ThMoB4 (Cmmm); r²SCAN; absorption of a small sphere in water (400 to 700 nm) 10 μm²/μm³; absorption of a small sphere in water (700 to 1350 nm) 4.7 μm²/μm³